Calculated properties

Q: What does AM05 give for MgO6Si2Zn (R3)?
A: The electron effective mass is 0.38 m0.

Task: estimate the PBEsol+D3(BJ) result for ordered SnS1.5Se0.5 (Cm) (remark: doubtful).
Answer: electron effective mass 0.34 m0

Q: What does DFT (PBEsol) give for HfHgO3 (R32) (remark: doubtful: the gap is so narrow that the bands may be inverted)?
A: The electron effective mass is 0.10 m0.

Task: estimate the DFT (PBEsol) result for Ag2LiNbS4 (P-42m).
Answer: electron effective mass 1.25 m0

Task: estimate the DFT (PBEsol) result for LiNa3Nb4O12 (C2).
Answer: electron effective mass 3.36 m0

Task: estimate the PBE+D3(BJ) result for GaIn3Se3Te (Cm).
Answer: electron effective mass 0.06 m0

Task: estimate the rev-vdW-DF2 result for a sheet of PtS2 (P-3m1) (1 layer).
Answer: electron effective mass 0.39 m0

Q: What does WC give for Al4MgO8Zn (F-43m)?
A: The electron effective mass is 0.36 m0.